First-principles data

| Crystal | Space group | Method | Energy of formation [eV per atom] | observed |
|---|---|---|---|---|
| NiMnSc2O6 | P21/c | r²SCAN+U+rVV10 | -2.79 | - |
| Na2MgMn3Cl11 | Cm, no. 8 | r²SCAN+U | -1.71 | - |
| TlBiO2I | P4/mmm, no. 123 | r²SCAN+rVV10 | -1.03 | - |
| Y2CoAg | Fm-3m | DFT (PBE) | -0.19 | - |
| LuCo3Be2 | P6/mmm, no. 191 | DFT (r2SCAN) | -0.23 | - |
| BaSiO3 | P212121 | hybrid DFT (HSE06) | -3.09 | formation enthalpy = -1620.5 kJ/mol (298 K) |
| MgNi4P2 | P42/mnm | DFT (r2SCAN) | -0.57 | - |
| YFe2O4 | R-3m, no. 166 | r²SCAN+U | -2.40 | - |
| CaMn3O6 | R3, no. 146 | DFT (r2SCAN) | -2.32 | - |
| RbSbB2O6 | Pmn2_1, no. 31 | DFT (r2SCAN) | -2.18 | - |
| Li2BaAg2S3 | P-4m2, no. 115 | hybrid DFT (HSE06) | -1.15 | - |
| Ra5Ni5F29 | P1, no. 1 | r²SCAN+U | -2.69 | - |
| phosphonium bromide | P4/nmm, no. 129 | r²SCAN+D4 | -0.22 | formation enthalpy = -127.6 kJ/mol (298 K) |
| MgTiSn | P4/nmm | DFT (r2SCAN) | -0.28 | - |
| Th3Se2S4 | P3m1, no. 156 | r²SCAN+rVV10 | -2.05 | - |
| LiAgF6 | Fm-3m | DFT (PBE) | -1.27 | - |